Computed values

formula, space group, system, theory, remark, result, lab value
ordered Ge₀.₅Si₀.₅O₂, Cmmm, at 16 GPa, HSE06, -, calculated energy gap 6.04 eV, -
In₄S₄TeSe, C2/m, -, HSE06, -, ρ 5.071 g cm⁻³; ⟨dNN⟩ 2.624 Å; a-axis lattice constant 6.603 Å; lattice parameter b 12.54 Å; unit cell dimension c 6.600 Å; conventional unit-cell parameter β 107.9 deg, -
Zr₅Ga, Cmmm, -, r2SCAN, "doubtful: the average over energy may be far from the value at the Fermi level itself, and can even change the other way", D(E) averaged from about 0.2 eV below to about 0.2 eV above EF 1.027 states/eV per atom, -
famatinite-type Cu₃AsSe₄, -, +1.6% uniaxial strain along [001], LDA, -, calculated energy gap 0.00 eV, unstrained Cu3AsSe4 (I-42m): band gap 0.88 eV (298 K)